Computed values

A neutral V_Sr center in SrGeN2 (space group I-42d) (relative to the pure elements, supercell of 32 atoms) was studied in r2SCAN, where its energy of formation equals 5.4 eV.
Within HSE06, a Ga_Si center in TaVSi (space group Pnma) (1 out of 8) is found to have a N(E) within ~0.4 eV of E_F of 0.287 states/eV per atom.
The (010) surface of La3FeC3 (space group Cmcm) (10.6 Å film) was studied in HSE06, where its theoretical band gap equals 0.0 eV.
Within PBEsol, a (111)-oriented BaSr surface (space group Fd-3m) (film 11.0 angstroms in thickness) is found to have a theoretical band gap of 0.0 eV.
Within TASK, RbMgBi (space group P4/nmm) is found to have a theoretical width of the largest electronic gap close to E_F of 2.276 eV and a theoretical electronic gap between occupied and empty levels of 2.276 eV.
Within r2SCAN, a neutral Au_Ru center (site 2 of 3) in Ru5AuGa6 (space group Immm) (simulation box of 24 atoms) (remark: doubtful: the result may have an error that comes from the set-up or the analysis) is found to have an average outward relaxation of the first-neighbor shell around the defect of 0.037 Å.
A neutral V_Zr center in ZrIn2Ga (space group I4/mmm) (relative to the pure elements, supercell of 36 atoms) was studied in r2SCAN, where its energy of formation equals 2.8 eV.
ZrAu2 (space group I4/mmm) was studied in PET-MAD-S 1.6 (machine-learned potential), where its cell volume per atom equals 19 Å³ per atom.
Within r2SCAN-L, a C_O center (4-fold site) in Ca5Ir3O12 (space group P-62m) (1 out of 24) is found to have a N(E) within ~0.4 eV of E_F of 0.474 states/eV per atom.
A neutral W_Mo center (site 1 of 4) in W3Mo5 (space group P4mm) (simulation box of 32 atoms) was studied in r2SCAN, where its N(E) within ~0.4 eV of E_F equals 0.540 states/eV per atom.
AlB3PSbAs2 (space group Cm) was studied in PET-MAD-S 1.6 (machine-learned potential), where its bulk elastic modulus equals 103 GPa.
a (010)-oriented Sr2FeNbO6 surface (space group P21/c) (film 8.3 angstroms in thickness) was studied in HSE06 (remark: not the ground state), where its max. atomic spin moment m_s equals 4.178 μB.